HSE06 on r²SCAN geometries run on S-substituted GaN (P63mc, N-site dopant fraction 2.78%, dopant concentration 1.2×10²¹ cm⁻³), periodic array of neutral dopants, at the undoped r2SCAN lattice, no spin-orbit coupling (remark: not checked against measurements) finished: change in VBM energy due to doping, with the host atom cores as reference = -0.042 eV, Bloch character retained by the valence band edge = 98 %, S contribution to the valence band maximum = 1.7 %, CBM shift upon doping, with host-core alignment = -0.125 eV, band-unfolding weight of the CBM state = 98 %, proportion of the CBM wavefunction residing on S = 0.9 %
LAK on r²SCAN geometries run on heavily boron-doped Si3Ge (P-4m2) with 12.5% germanium-site substitution (1.5×10²¹ cm⁻³), ordered alloy, periodic array of neutral dopants, at the undoped r2SCAN lattice, no spin-orbit coupling (remark: not checked against measurements) finished: change in VBM energy due to doping, with the host atom cores as reference = 0.125 eV, Bloch character retained by the valence band edge = 98 %, B contribution to the valence band maximum = 3.8 %, CBM shift upon doping, with host-core alignment = 0.131 eV, band-unfolding weight of the CBM state = 83 %, proportion of the CBM wavefunction residing on B = 0.9 %
LAK on r²SCAN+rVV10 geometries run on hexagonal 2H-WS2 (P63/mmc) with W sites 2% occupied by Nb (3.7×10²⁰ dopants/cm³), bulk layered crystal, periodic array of neutral dopants, at the undoped r2SCAN+rVV10 lattice, no spin-orbit coupling (remark: not checked against measurements) finished: change in VBM energy due to doping, with the host atom cores as reference = 0.047 eV, Bloch character retained by the valence band edge = 98 %, Nb contribution to the valence band maximum = 2.3 %, CBM shift upon doping, with host-core alignment = 0.019 eV, band-unfolding weight of the CBM state = 99 %, proportion of the CBM wavefunction residing on Nb = 0.5 %
HSE06 on r²SCAN geometries run on hexagonal ZnO (P63mc) in which Ga substitutes for 2.08% of the Zn (dopant concentration 8.8×10²⁰ cm⁻³), periodic array of neutral dopants, at the undoped r2SCAN lattice, no spin-orbit coupling (remark: not checked against measurements) finished: change in VBM energy due to doping, with the host atom cores as reference = -0.030 eV, Bloch character retained by the valence band edge = 95 %, Ga contribution to the valence band maximum = 0.1 %, CBM shift upon doping, with host-core alignment = -0.158 eV, band-unfolding weight of the CBM state = 99 %, proportion of the CBM wavefunction residing on Ga = 1.8 %
TASK on r²SCAN geometries run on Zn-substituted GaN (P63mc, Ga-site dopant fraction 2.78%, dopant concentration 1.2×10²¹ cm⁻³), periodic array of neutral dopants, at the undoped r2SCAN lattice, no spin-orbit coupling (remark: not checked against measurements) finished: change in VBM energy due to doping, with the host atom cores as reference = 0.157 eV, Bloch character retained by the valence band edge = 81 %, Zn contribution to the valence band maximum = 6.4 %, CBM shift upon doping, with host-core alignment = 0.067 eV, band-unfolding weight of the CBM state = 100 %, proportion of the CBM wavefunction residing on Zn = 0.6 %
HSE06 on r²SCAN geometries run on Ge (Fd-3m) with Si on 0.781% of the Ge sites (3.4×10²⁰ cm⁻³), periodic array of neutral dopants, at the undoped r2SCAN lattice, no spin-orbit coupling, conduction band edge taken at L (remark: not checked against measurements) finished: change in VBM energy due to doping, with the host atom cores as reference = -0.005 eV, Bloch character retained by the valence band edge = 100 %, Si contribution to the valence band maximum = 0.5 %, CBM shift upon doping, with host-core alignment = 0.001 eV, band-unfolding weight of the CBM state = 100 %, proportion of the CBM wavefunction residing on Si = 0.7 %
TASK on r²SCAN geometries run on β-Ga2O3 (C2/m) with substitutional Se_O at a concentration of 1.6×10²¹ cm⁻³ (2.78% of O sites), periodic array of neutral dopants, site beside 3 Ga (1 of them tetrahedral), at the undoped r2SCAN lattice, no spin-orbit coupling (remark: not checked against measurements) finished: change in VBM energy due to doping, with the host atom cores as reference = -0.125 eV, Bloch character retained by the valence band edge = 72 %, Se contribution to the valence band maximum = 2.0 %, CBM shift upon doping, with host-core alignment = 0.127 eV, band-unfolding weight of the CBM state = 96 %, proportion of the CBM wavefunction residing on Se = 1.6 %
TASK on r²SCAN geometries run on ZnO (P63mc) with In on 1.39% of the Zn sites (5.9×10²⁰ cm⁻³), periodic array of neutral dopants, at the undoped r2SCAN lattice, no spin-orbit coupling (remark: not checked against measurements) finished: change in VBM energy due to doping, with the host atom cores as reference = -0.013 eV, Bloch character retained by the valence band edge = 98 %, In contribution to the valence band maximum = 0.0 %, CBM shift upon doping, with host-core alignment = -0.116 eV, band-unfolding weight of the CBM state = 98 %, proportion of the CBM wavefunction residing on In = 4.0 %
r²SCAN run on germanium-doped InAs (F-43m) with a dopant concentration of 2.8×10²⁰ atoms/cm³ (1.56% of the arsenic replaced), periodic array of neutral dopants, at the undoped r2SCAN+rVV10 lattice, no spin-orbit coupling (remark: not checked against measurements) finished: change in VBM energy due to doping, with the host atom cores as reference = 0.074 eV, Bloch character retained by the valence band edge = 91 %, Ge contribution to the valence band maximum = 5.2 %, CBM shift upon doping, with host-core alignment = 0.039 eV, band-unfolding weight of the CBM state = 99 %, proportion of the CBM wavefunction residing on Ge = 0.7 %
TASK on r²SCAN geometries run on In2O3 (space group Ia-3) with 6.25% of the In atoms replaced by Mo (1.9×10²¹ cm⁻³), periodic array of neutral dopants, site beside 6 O, at the undoped r2SCAN lattice, site symmetry -3, no spin-orbit coupling (remark: not checked against measurements; another form is close in energy, and other methods may prefer it) finished: change in VBM energy due to doping, with the host atom cores as reference = -0.047 eV, Bloch character retained by the valence band edge = 85 %, Mo contribution to the valence band maximum = 0.5 %, VBM exchange splitting ΔE_ex (minority − majority) = 0.019 eV
TASK on r²SCAN geometries run on 3C-SiC (F-43m) with Sn on 0.926% of the C sites (4.5×10²⁰ cm⁻³), periodic array of neutral dopants, at the undoped r2SCAN lattice, no spin-orbit coupling (remark: not checked against measurements) finished: change in VBM energy due to doping, with the host atom cores as reference = -0.084 eV, Bloch character retained by the valence band edge = 85 %, Sn contribution to the valence band maximum = 1.2 %, CBM shift upon doping, with host-core alignment = -0.014 eV, band-unfolding weight of the CBM state = 98 %, proportion of the CBM wavefunction residing on Sn = 1.3 %
TASK on r²SCAN geometries run on heavily doped Ge (Fd-3m) with Sb substituting for 0.781% of the host atoms (3.4×10²⁰ cm⁻³), periodic array of neutral dopants, at the undoped r2SCAN lattice, no spin-orbit coupling, conduction band edge taken at L (remark: not checked against measurements) finished: change in VBM energy due to doping, with the host atom cores as reference = -0.029 eV, Bloch character retained by the valence band edge = 100 %, Sb contribution to the valence band maximum = 1.0 %, CBM shift upon doping, with host-core alignment = -0.037 eV, band-unfolding weight of the CBM state = 99 %, proportion of the CBM wavefunction residing on Sb = 1.6 %
r²SCAN run on heavily doped Ge (Fd-3m) with N substituting for 1.56% of the host atoms (6.8×10²⁰ cm⁻³), periodic array of neutral dopants, at the undoped r2SCAN lattice, no spin-orbit coupling, conduction band edge taken at L (remark: not checked against measurements) finished: change in VBM energy due to doping, with the host atom cores as reference = -0.074 eV, Bloch character retained by the valence band edge = 92 %, N contribution to the valence band maximum = 1.9 %
HSE06 on r²SCAN geometries run on heavily beryllium-doped InP (F-43m, 1.2×10²¹ dopant atoms/cm³ on 6.25% of the indium sites), periodic array of neutral dopants, at the undoped r2SCAN+rVV10 lattice, no spin-orbit coupling (remark: not checked against measurements) finished: change in VBM energy due to doping, with the host atom cores as reference = 0.101 eV, Bloch character retained by the valence band edge = 96 %, Be contribution to the valence band maximum = 0.8 %, CBM shift upon doping, with host-core alignment = 0.087 eV, band-unfolding weight of the CBM state = 99 %, proportion of the CBM wavefunction residing on Be = 1.5 %
HSE06 on r²SCAN geometries run on β-Ga2O3 (C2/m) with substitutional Ge_Ga at a concentration of 1.6×10²¹ cm⁻³ (4.17% of Ga sites), periodic array of neutral dopants, site beside 4 O, at the undoped r2SCAN lattice, site symmetry m, no spin-orbit coupling (remark: not checked against measurements; another form is close in energy, and other methods may prefer it) finished: change in VBM energy due to doping, with the host atom cores as reference = -0.055 eV, Bloch character retained by the valence band edge = 97 %, Ge contribution to the valence band maximum = 0.1 %, CBM shift upon doping, with host-core alignment = -0.322 eV, band-unfolding weight of the CBM state = 98 %, proportion of the CBM wavefunction residing on Ge = 4.2 %
LAK on r²SCAN geometries run on heavily doped Ge (Fd-3m) with N substituting for 0.463% of the host atoms (2.0×10²⁰ cm⁻³), periodic array of neutral dopants, at the undoped r2SCAN lattice, no spin-orbit coupling, conduction band edge taken at L (remark: not checked against measurements) finished: change in VBM energy due to doping, with the host atom cores as reference = -0.021 eV, Bloch character retained by the valence band edge = 97 %, N contribution to the valence band maximum = 0.5 %, VBM exchange splitting ΔE_ex (minority − majority) = 0.003 eV, CBM shift upon doping, with host-core alignment = 0.023 eV, band-unfolding weight of the CBM state = 88 %
LAK on r²SCAN geometries run on heavily silicon-doped GaAs (F-43m, 1.4×10²¹ dopant atoms/cm³ on 6.25% of the gallium sites), periodic array of neutral dopants, at the undoped r2SCAN lattice, no spin-orbit coupling (remark: not checked against measurements) finished: change in VBM energy due to doping, with the host atom cores as reference = -0.108 eV, Bloch character retained by the valence band edge = 98 %, Si contribution to the valence band maximum = 0.8 %, CBM shift upon doping, with host-core alignment = -0.182 eV, band-unfolding weight of the CBM state = 95 %, proportion of the CBM wavefunction residing on Si = 4.8 %
r²SCAN run on heavily doped Si (Fd-3m) with As substituting for 0.781% of the host atoms (3.9×10²⁰ cm⁻³), periodic array of neutral dopants, at the undoped r2SCAN lattice, no spin-orbit coupling (remark: not checked against measurements) finished: change in VBM energy due to doping, with the host atom cores as reference = -0.025 eV, Bloch character retained by the valence band edge = 99 %, As contribution to the valence band maximum = 0.6 %, CBM shift upon doping, with host-core alignment = -0.039 eV, band-unfolding weight of the CBM state = 96 %, proportion of the CBM wavefunction residing on As = 2.7 %
HSE06 on r²SCAN geometries run on heavily silicon-doped GaAs (F-43m, 1.4×10²¹ dopant atoms/cm³ on 6.25% of the arsenic sites), periodic array of neutral dopants, at the undoped r2SCAN lattice, no spin-orbit coupling (remark: not checked against measurements) finished: change in VBM energy due to doping, with the host atom cores as reference = 0.182 eV, Bloch character retained by the valence band edge = 96 %, Si contribution to the valence band maximum = 5.8 %, CBM shift upon doping, with host-core alignment = 0.178 eV, band-unfolding weight of the CBM state = 96 %, proportion of the CBM wavefunction residing on Si = 2.0 %
LAK on r²SCAN geometries run on Si3Ge:As (P-4m2, [As] = 7.5×10²⁰ cm⁻³, 6.25% of Ge sites), ordered alloy, periodic array of neutral dopants, at the undoped r2SCAN lattice, no spin-orbit coupling (remark: not checked against measurements) finished: change in VBM energy due to doping, with the host atom cores as reference = -0.059 eV, Bloch character retained by the valence band edge = 99 %, As contribution to the valence band maximum = 1.4 %, CBM shift upon doping, with host-core alignment = -0.117 eV, band-unfolding weight of the CBM state = 93 %, proportion of the CBM wavefunction residing on As = 5.8 %
TASK on r²SCAN geometries run on In2O3 (Ia-3) with Hf on 6.25% of the In sites (1.9×10²¹ cm⁻³), periodic array of neutral dopants, site beside 6 O, at the undoped r2SCAN lattice, site symmetry 2, no spin-orbit coupling (remark: not checked against measurements; another form is close in energy, and other methods may prefer it) finished: change in VBM energy due to doping, with the host atom cores as reference = -0.107 eV, Bloch character retained by the valence band edge = 90 %, Hf contribution to the valence band maximum = 0.2 %, CBM shift upon doping, with host-core alignment = 0.016 eV, band-unfolding weight of the CBM state = 98 %, proportion of the CBM wavefunction residing on Hf = 1.5 %
LAK on r²SCAN geometries run on tetragonal SnO2 (P42/mnm) with 4.17% of the Sn atoms replaced by Pb (1.1×10²¹ cm⁻³), periodic array of neutral dopants, at the undoped r2SCAN lattice, no spin-orbit coupling (remark: not checked against measurements) finished: change in VBM energy due to doping, with the host atom cores as reference = -0.013 eV, Bloch character retained by the valence band edge = 100 %, Pb contribution to the valence band maximum = 0.0 %, CBM shift upon doping, with host-core alignment = -0.152 eV, band-unfolding weight of the CBM state = 95 %, proportion of the CBM wavefunction residing on Pb = 8.4 %
LAK on r²SCAN geometries run on hexagonal GaN (P63mc) in which Be substitutes for 2.08% of the Ga (dopant concentration 9.2×10²⁰ cm⁻³), periodic array of neutral dopants, at the undoped r2SCAN lattice, no spin-orbit coupling (remark: not checked against measurements) finished: change in VBM energy due to doping, with the host atom cores as reference = 0.061 eV, Bloch character retained by the valence band edge = 97 %, Be contribution to the valence band maximum = 0.4 %, CBM shift upon doping, with host-core alignment = 0.064 eV, band-unfolding weight of the CBM state = 100 %, proportion of the CBM wavefunction residing on Be = 0.3 %
TASK on r²SCAN geometries run on Ta-doped InGaZnO4 (R3m, 11.1% of Ga sites substituted, 1.4×10²¹ cm⁻³), crystal with Ga and Zn in separate layers, periodic array of neutral dopants, at the undoped r2SCAN lattice, no spin-orbit coupling (remark: not checked against measurements) finished: change in VBM energy due to doping, with the host atom cores as reference = -0.119 eV, Bloch character retained by the valence band edge = 92 %, Ta contribution to the valence band maximum = 0.2 %, CBM shift upon doping, with host-core alignment = -0.096 eV, band-unfolding weight of the CBM state = 98 %, proportion of the CBM wavefunction residing on Ta = 1.2 %